Computed values

Au at the Σ13 (320)[001] symmetric tilt grain boundary in fcc Cu, one solute atom per 0.69 nm² by DFT (PBEsol) (remark: the same calculation in r2SCAN missed its lab check) => segregation energy at the preferred site with respect to the substitutional position in bulk Cu (negative = exothermic) -0.63 eV
Ga segregant at the O-terminated Cu(111)/SiO2(0001) coincidence interface (SiO2 as α-quartz), substituting for Cu 1.4 Å from the interface plane, one solute atom per 0.66 nm², matched at 4:1 surface cells, rotated by 0°, SiO2 strained by 2.8% and 2.8% by r2SCAN meta-GGA (remark: not checked against measurements; an idealized interface, with no sites tried inside the SiO2) => energy of the segregated solute minus that of the solute on a substitutional site in bulk Cu 0.02 eV
Si at the coincidence interface of Cu(111) with Ti(0001), one solute atom per 0.66 nm², matched at 4:3 surface cells, rotated by 30°, Ti strained by -0.6% and -0.6% by DFT (PBEsol) (remark: not checked against measurements; an idealized interface, with no sites tried inside the Ti) => segregation energy at the preferred site with respect to the substitutional position in bulk Cu (negative = exothermic) -0.36 eV
V at the coincidence interface of Cu(111) with bcc Ta(110), one solute atom per 0.78 nm², matched at 14:10 surface cells, rotated by 10.2°, Ta strained by 3.1% and -2.7% by DFT (PBEsol) (remark: not checked against measurements; an idealized interface, with no sites tried inside the Ta) => segregation energy at the preferred site with respect to the substitutional position in bulk Cu (negative = exothermic) -0.55 eV
In-segregated Cu(111)/3C-SiC(-1-1-1) coincidence interface, C-terminated, most open Cu site substituted (one solute per 0.72 nm²), 13:9 commensurate cells, misorientation 13.9°, SiC strains -1.4% and -1.4% by r2SCAN meta-GGA (remark: not checked against measurements; an idealized interface, with no sites tried inside the SiC) => energy of the segregated solute minus that of the solute on a substitutional site in bulk Cu -0.04 eV